Task: estimate the HSE06 result for the (010) face of VNbO₄ (vanadium niobium oxide) (C2/c, monoclinic) (film thickness 10.0 Å).
Answer: mean nearest-neighbor separation 1.895 angstrom, film thickness measured between the outermost atomic centers 9.770 angstrom and shortest interatomic distance d_min 1.834 angstrom